Simulation summary

## Ta replacing Cu at the Σ5 [001](210) symmetrical tilt boundary of fcc Cu, one Ta atom per 0.14 nm² of GB area, tension normal to the GB at 0 K, lateral lattice parameters fixed, 30-site bicrystal, minimum width 3.6 Å, GB spacing 12 Å, strain relative to the length of the clean bicrystal
r2SCAN meta-GGA results
remark: not fully relaxed
radius of the largest empty sphere between nuclei at 30% strain: 2.8 Å
maximum sideways shift between adjacent atoms at a strain of 30%: 0.3 Å

## polar orthorhombic hafnia (Pca2_1, no. 29), defect pair of an O vacancy and La at the Hf position (V_O–La_Hf), charge 0, spin 1/2, on the O site with 3 Hf at a mean 2.10 Å, about C1 symmetry, nucleus: Hf with 6 O at 2.03 to 2.21 Å, 3.57 Å from the atom with the most spin
HSE06 hybrid DFT results
remark: the electron may be partly the host's own
integrated spin magnetization in the atom's Voronoi volume: 0.168 electrons
local s-channel spin population (PAW-sphere projection): 0.002 electrons
l = 1 component of the spin population in the atom's PAW sphere: 0.006 electrons
d-projected spin magnetization within the atom's PAW sphere: 0.066 electrons

## CH2CHCH2 adsorbed at 1.9 Cl nm⁻² precoverage on the Ni-terminated δ-Ni2Si(100) surface (axes b<a<c), A = 1.05 nm²
RPBE//rev-vdW-DF2 results
remark: the same calculation in rev-vdW-DF2 missed its lab check on clean surfaces
formation energy w.r.t. CH4(g) + H2(g): 3.04 eV
ΔΔE_ads vs. clean surface (positive = weaker binding): 0.11 eV

## the gas-phase dissociative ionization e⁻ + W(CO)4(NMe3) → W(CO)3(NMe3)⁺ + CO + 2 e⁻
r2SCAN-D4//ωB97X-D3(BJ) results
remark: not checked against measurements
thermodynamic threshold energy at 0 K: 8.97 eV

## cubic yttria, defect pair of Si at the Y position and Al at the Y position (Si_Y–Al_Y), charge +1, C1 symmetry, local vibrational mode: the 5th highest of 5, mostly of atoms other than the defect's Si and Al
r2SCAN meta-GGA results
remark: may lie within the host's longitudinal optical band
fraction of the mode's kinetic energy on one O atom 1.85 Å from the defect Al atom: 0.35
fraction of the mode's kinetic energy on one O atom 1.84 Å from the defect Al atom: 0.33
fraction of the mode's kinetic energy on one O atom 2.06 Å from the defect Al atom: 0.07
fraction of the mode's kinetic energy localized on the defect's Al atom: 0.07
mode kinetic energy fraction on O at 1.98 Å from the defect Al atom (higher value of 2 such neighbors): 0.03
fractional contribution to the mode's kinetic energy from the smaller contributor of 2 oxygen atoms 1.98 Å from the defect's aluminum: 0.02

## an O vacancy with added N near the interface of amorphous SiO2 on amorphous InGaZnO4 (model 2), 2.3 Å into the amorphous InGaZnO4 from interface 1
HISS results
remark: one site in one model; the defect moves or rebonds away from this site; an unsure charge correction; a lower structure may be missing; not checked against measurements
ΔE of the passivation reaction with N2 molecules as reference, E_F = midgap of a-InGaZnO4 (ΔE < 0 exothermic): 1.71 eV
energy of reaction for passivation from NH3 with 3/2 H2 given off, Fermi energy at midgap of amorphous InGaZnO4 (negative = exothermic): 2.94 eV

## amorphous In-Ga mixed oxide with a molar In-to-Ga ratio of 1:1, Ga atom (bonded to 5 O at 1.90 to 2.09 Å), quenched sample no. 6, free of defects
LAK on r2SCAN geometries results
remark: such values missed their lab check; a learned potential made the glass
⁷¹Ga C_Q: 15.3 MHz

## wurtzite zinc(II) oxide (P6_3mc, no. 186), interstitial C atom (C_i), charge state +1, 1 unpaired electron, free-carrier scattering neglected, defect concentration 1 × 10²⁰ cm⁻³
HSE06 (partly with r2SCAN force constants) + T-matrix and Boltzmann transport results
remark: the same calculation in r2SCAN missed its lab check on dopants that give free carriers; the defect's scattering is probably a little low; leaves out scattering by the defect's spin or reorientation; from a small supercell, whose images affect the defect strongly; rough, as an atom is too loosely held to be harmonic
in-plane (⊥ c) lattice thermal conductivity at room temperature: 35.0 W/m-K
lattice thermal conductivity along the c axis at room temperature: 35.1 W/m-K

## hydroxylated (101) surface of α-cristobalite SiO2, 4.9 OH nm⁻², all single silanols, reaction O-SbCl2* + Se(SiMe3)2 → O-SbCl(Se(SiMe3))* + SiMe3Cl (ligand swap with a co-reactant; following O-H* + SbCl3 → O-SbCl2* + HCl; the grafted Sb is bonded to one O of the surface), surface supercell of 1.63 nm²
transition-state theory on HSE06-D3(BJ)//r2SCAN+rVV10 results
remark: not checked against measurements; a higher saddle may lie on the way
log10 k (s⁻¹) for barrier crossing from the adsorbed state, 100 °C: -4.8
log10 k (s⁻¹) for barrier crossing from the adsorbed state, 200 °C: -1.4
log10 k (s⁻¹) for barrier crossing from the adsorbed state, 300 °C: 0.9
log10 k (s⁻¹) for barrier crossing from the adsorbed state, 400 °C: 2.4

## amorphous TiO2, reaction Ti-O + CH3OH → Ti-OCH3 + H-O of one molecule with one Ti-O bond, at one 1.84 Å bond picked for a low transition state, with the attacked Ti bonded to 6 O, and the leaving O to 2 Ti at an angle of 101° to the bond
transition-state theory on r2SCAN+rVV10 results
remark: not checked against measurements; a learned potential made the glass; other bonds change too; may be several orders of magnitude too high; the search is unsure in glasses with a metal; no tunnelling or back reaction
log10 of the rate constant in s⁻¹ from the pre-reaction complex at 25 °C: 8.1

## reaction Ni(CH3C(CH2)CH3)Cl* → NiCl* + CH3C(CH2)CH3* on Al-terminated NiAl(100)
harmonic transition-state theory on rev-vdW-DF2 results
remark: this method missed its lab check on barriers; the barrier may be too low, as DFT didn't follow the whole path
log10(k_rev/s⁻¹) at 300 °C, per site at unit coverages: 5.7

## wurtzite GaN (P63mc), Li on Ga's site next to Mg on Ga's site, net spin 2 μB at charge -1 and 1 μB at charge -2
HSE06 hybrid DFT results
remark: the pair isn't bound at some charges; such energies were too low in their lab check
E_em for electron capture at q = -1 (vertical, if radiative): 1.47 eV
vertical absorption energy for exciting a valence band electron to the defect at charge -1: 1.74 eV

## gaseous VPhCl3, name: trichloro(phenyl)vanadium
PBE0-D3(BJ)//ωB97X-D3(BJ) results
remark: not checked against measurements
ionization energy without geometry relaxation: 8.51 eV
adiabatic IP: 8.30 eV
VEA: 3.00 eV
electron affinity (adiabatic): 3.43 eV
anion vertical electron detachment energy (VEDE): 3.80 eV

## hydroxylated monoclinic ZrO2(001) surface bearing 7.5 bridging OH/nm², after 1.9 OH/nm² were substituted by Cl, cell area 1.07 nm²
HSE06//r2SCAN+rVV10 results
valence-band maximum (VBM) of the upper half-slab on the absolute vacuum scale: -8.03 eV
conduction band edge of the slab's upper half on the absolute (vacuum) scale: -2.99 eV

## corundum (aluminum oxide), defect pair of Hf at the Al position and F at the O position (Hf_Al–F_O), charge -1, spin 1/2, about C1 symmetry, nucleus: O with 4 Al at 1.87 to 2.01 Å, 3.32 Å from the atom with the most spin
HSE06 hybrid DFT results
smallest-magnitude principal value of the ¹⁷O hyperfine tensor: -39.1 MHz
principal component of A(¹⁷O) with the second-largest magnitude: -39.3 MHz
¹⁷O HFC principal value A_ii (greatest in magnitude): -57.5 MHz
core spin-polarisation contribution to A_iso(¹⁷O): 4.24 MHz

## aqueous reaction Zr(OSiH3)2(OH)-OSiH3 + HCl (Zr–O cleavage, Zr silicate cluster model), route starting with metal binding of the new group, in 1 M pre-associated etchant with 3 extra explicit solvent waters
r2SCAN-D4/SMD//B3LYP-D4 results
remark: this method missed its lab check; includes the metal's uptake of water; the metal may hold too few waters; forms with a further bridge, which can be much lower, were left out
G(product complex) − G(separated reactants) at 25 °C: -34.5 kJ mol⁻¹

## the second transition state in the aqueous cleavage of the Sn-O bond of Sn(OH)F2-OSn(OH)3 (a cluster model of SnO2) by HF, 3 further explicit waters, etchant at 1 mol/L, a path on which the metal first binds the new group; at this point: Sn-O breaks
ωB97M-V/SMD//B3LYP-D4 results
Wiberg bond order (WBO) of the tin–oxygen bond to the leaving group: 0.04
net atomic charge of the tin centre from intrinsic atomic orbitals: 2.09 e
charge of the departing O atom in the intrinsic atomic orbital basis: -0.89 e

## amorphous In-Ga-Zn oxide (In:Ga:Zn = 3:1:2), In atom (bonded to 6 O; to 7 O without the defect; 3.69 Å from the defect) at interstitial H (charge -1; as a hydroxyl; nearest metals Zn at 2.6 Å, In at 2.8 Å, Ga at 2.8 Å, In at 2.8 Å and Zn at 2.9 Å)
LAK on r2SCAN geometries results
remark: such values missed their lab check, which had only other elements; a learned potential made the glass; it may ionize in a larger cell; metals trap two of the electrons, and in HSE06 such forms are almost never as stable as charge +1
¹¹⁵In quadrupole coupling C_Q (eQV_zz/h): -137 MHz

## monoclinic gallium(III) oxide, defect pair of Cl at the O position and Ca at the Ga position (Cl_O–Ca_Ga), charge +1, spin 1/2, on the O site with 3 Ga at a mean 1.91 Å and the Ga site with 6 O at a mean 2.00 Å, about C1 symmetry, nucleus: Ga with 6 O at 1.92 to 2.07 Å, 2.07 Å from the atom with the most spin
DD-PBE0 on HSE06 geometries results
remark: the isotropic part lacks core polarization
isotropic hyperfine parameter a(⁶⁹Ga): -45.6 MHz
⁶⁹Ga anisotropic hyperfine parameter b (A∥ = a + 2b): -0.59 MHz

## ordered In0.25Al0.75As (P-43m, no. 215), Pt at the In position (Pt_In), ordered alloy
HSE06 hybrid DFT results
d_NN(Pt–As) at q = +1: 2.43 Å
Pt dopant offset from the lattice site at q = +1: 0.14 Å
d_NN(Pt–As) at q = 0: 2.47 Å
Pt dopant offset from the lattice site at q = 0: 0.01 Å
d_NN(Pt–As) at q = -1: 2.44 Å
Pt dopant offset from the lattice site at q = -1: 0.19 Å

## ZrC (zirconium monocarbide) (Fm-3m, no. 225), Sn at the Zr position (Sn_Zr), rich limits from the elemental reference phases or the onset of spontaneous vacancy formation, neglecting secondary compound phases
r2SCAN meta-GGA results
remark: not checked against measurements
Sn impurity formation energy in the Zr-rich limit, referenced to bulk Sn: 4.83 eV
Sn impurity formation energy in the C-rich limit, referenced to bulk Sn: 3.68 eV

## gaseous CrO2H(NMe2), name: (dimethylamido)hydridodioxochromium
CCSD(T)//ωB97X-D3(BJ) results
remark: not checked against measurements; a large triples correction
adiabatic ionization energy (AIE) including structural rearrangement of the cation: 7.50 eV
VEA: 0.98 eV
electron affinity (adiabatic): 1.69 eV

## Mo (molybdenum) (Im-3m, no. 229), randomly distributed substitutional Sn on Mo sites, mean over directions with stationary atoms, 6.0 defects for every 100 sites of the host lattice
LDA + Kubo-Greenwood on PBEsol geometries results
residual resistivity ρ_0: 46.7 micro-ohm cm
ratio of residual resistivity ρ_0 to defect content: 7.8 μΩ cm per % of sites

## hydroxylated tetragonal SrTiO3(001) (SrO termination, reconstructed) with Sr-Sr bridging OH and lattice OH, after replacing 5.0 OH per nm² with Cl, cell area 1.21 nm²
HSE06//r2SCAN+rVV10 results
remark: a rebuilt layer, which a real surface needn't reach
surface-modification-induced change in vacuum level relative to the electrostatic potential at the slab center: 1.77 eV